Computed values

Calculations on aqueous [Zr(C9H6NO)(OH)3(H2O)] (distorted octahedral, singlet, ligand bound by 1 phenolic O and 1 ring N; ligand, in any protonation state: 8-hydroxyquinolinate) with B3LYP-D4/C-PCM with no outer waters yield a Zr–O bond length to the phenolic donor of 2.111 angstrom, a Zr–N(ring) bond length of 2.417 angstrom, a min. bond length (Zr-OH) of 2.005 angstrom, a largest Zr–O(hydroxido) bond distance of 2.021 angstrom and a r(Zr–O<sub>water</sub>) of 2.376 angstrom.